Simulation summary

| Compound | Symmetry | Case | Functional | Remark | Segregation energy at the site closest to the fault plane (negative = bound) [eV] | Segregation energy at the lowest-energy site near the fault (negative = bound) [eV] |
|---|---|---|---|---|---|---|
| cubic AlN | F-43m, no. 216 | In substituting for Al at an intrinsic stacking fault (ISF) on (111), charge 0 | PBEsol on rescaled r2SCAN geometries (VASP) | not checked against measurements | 0.150 | -0.002 |